formula; symmetry; functional; remark; mixing energy relative to CaTiO3 and SrTiO3 in the Imma structure [meV atom⁻¹]
SrCaTi2O6 (strontium calcium titanium oxide); Imm2, No. 44; rigid-ion Morse (force field); doubtful: the cell and its end members may not have kept one structure; 14.14